DFT results

crystal	space group	case	functional	density of states N(E) averaged over approximately EF ± 0.2 eV [states/eV per atom]
NbRu5Al4	P4/mmm	(101) surface, 8.9 Å film	SG4	0.654